Calculated properties

formula, system, functional, remark, result
clean MgO(100) surface, "C atom (in C5HF6O2; bonded to O and 2 C; one of 2 alike) of reacted hexafluoroacetylacetone (enol) (split into C5HF6O2 (on Mg) and H (on O)), surface coverage 0.71 nm⁻²", r2SCAN+rVV10, other products may be lower, bond length C-O 1.24 Å; shortest bond length C-C 1.41 Å; longest bond length C-C 1.55 Å; height above the adsorbate-free surface's top heavy atom 2.5 Å
"hydroxylated monoclinic HfO2(-111), with 2.3 terminal OH and 2.3 bridging OH per nm²", "C atom (bonded to O and 2 C; one of 2 alike) of intact adsorbed 2,2,6,6-tetramethyl-3,5-heptanedione (enol), coverage 0.57 per nm²", r2SCAN+rVV10, "at best metastable, as a reacted form is lower", bond length C-O 1.33 Å; shortest bond length C-C 1.37 Å; longest bond length C-C 1.51 Å; height above the adsorbate-free surface's top heavy atom 1.9 Å
amorphous SiO2 with 2.1 OSiMe3 and 2.1 OH per nm², "C atom (in C5H8O2; bonded to O and 2 C, and to C of the surface) of reacted acetylacetone (enol) (turned into C6H11O2 (with CH3 from the slab, on Si)), coverage 0.69 per nm²", r2SCAN+rVV10, "one small patch, and a learned potential made the glass; the surface is metastable, as it has a lower form; other products may be lower", bond length C-O 1.46 Å; shortest bond length C-C 1.51 Å; longest bond length C-C 1.53 Å; bond length C-C (to the surface) 1.52 Å; height above the adsorbate-free surface's top heavy atom 0.6 Å
bixbyite In2O3, "Ti atom occupying an In lattice site adjacent to a C atom occupying an O lattice site, charge state +2, C1 symmetry", PBEsol at r2SCAN's lattice, -, bond length C-O (at the defect) 1.372 Å